First-principles data

At the r2SCAN+rVV10 level, the YAlO3 (001)/Ti (0001) interface (remark: this method failed its lab check) shows a work of separation of 2.66 J/m², a work of adhesion (at most twice the metal's surface energy) of 2.66 J/m² and a contact angle of 84 degrees.
At the r2SCAN+rVV10 with HSE06 band edges level, As2S3 (010) (P2_1/c) on a NaHF2 (01-12) (R-3m) substrate shows a valence offset (film less substrate) of 3.60 eV and a conduction offset (film less substrate) of -3.10 eV.
At the DFT (r2SCAN) level, the Zr2Si/AlGaN2 (000-1) contact shows an interface energy of -1.07 J/m².
At the r2SCAN+rVV10 level, Bi2TeO5 (100) (Aem2) deposited on SnO (001) (P4/nmm) shows a work of separation of 0.28 J/m², a shortest distance across of 3.31 Å and an interface dipole of -0.55 eV.
At the r2SCAN+rVV10 level, I4/mmm La2BiO2(103) on I41/amd TbPO4(110) shows a shortest distance across of 2.23 Å and an interface dipole of -0.73 eV.
At the r2SCAN+rVV10 with HSE06 band edges level, the 1L GaSe/Ti3C2Cl2 interface (remark: this method failed a lab check: a barrier's change between two contacts, against spectra) shows an electron barrier of 1.25 eV and a hole barrier of 1.738 eV.
At the r2SCAN+rVV10 with HSE06 band edges level, the NiAl (110) (Pm-3m)/In6S7 (100) (P2_1/m) contact (remark: this method failed a lab check: a barrier's change between two metals on one substrate) shows an electron barrier of 0.14 eV and a hole barrier of 0.56 eV.
At the r2SCAN+rVV10 with HSE06 band edges level, monolayer PbI2 on Re(10-10) (remark: this method failed a lab check: a barrier's change between two contacts, against spectra) shows a hole barrier of 2.746 eV.
According to r2SCAN+rVV10, the MgWO4 (010)/Ir (111) interface (remark: this method failed a lab check: a work of adhesion's change between two substrates) has a work of separation of 0.87 J/m², a work of adhesion (at most twice the metal's surface energy) of 0.87 J/m² and a contact angle of 134 degrees.
At the r2SCAN+rVV10 level, the Ti-terminated Ti2SC (0001)/Pt (111) interface shows a spacing of 2.19 Å.
At the r2SCAN+rVV10 level, Fm-3m ScN(100) on F-43m CdSe(100) shows a work of separation of 0.80 J/m², a shortest distance across of 2.30 Å and an interface dipole of -0.84 eV.
At the r2SCAN+rVV10 level, the 1L PtS2/Nb (110) interface (remark: the sheet didn't stay whole) shows a unrelaxed work of separation of 5.440 J/m², a spacing of 1.817 Å, a work function of the contact of 4.715 eV and a change of vacuum level on adding the sheet of 0.907 eV.
According to r2SCAN+rVV10, Ir4Si5 (001) (P2_1/m) deposited on PbSe (100) (Fm-3m) (remark: this method failed a lab check: work of separation) has a work of separation of 1.10 J/m².
According to r2SCAN with HSE06 band edges, the WC/BeTe (110) contact (remark: this method failed a lab check: a barrier's change between two contacts on one III–V crystal; this method failed a lab check: a barrier's change between two nitrides or other such compounds on Si or Ge) has an electron barrier of 1.65 eV and a hole barrier of 0.76 eV.
At the r2SCAN with HSE06 band edges level, IrSi on Si(111), with segregated Ti (remark: this method failed its lab check) shows an electron barrier of 0.73 eV and a hole barrier of 0.39 eV.
At the HSE06 with spin–orbit coupling level, an InAlP (75% In)/InAlAs (50% In) heterostructure, strained to InP (001) shows an electron barrier from the first layer into the second of -0.103 eV, a hole barrier from the first layer into the second of -0.226 eV, a theoretical first layer's gap of 1.759 eV and a theoretical second layer's gap of 1.429 eV.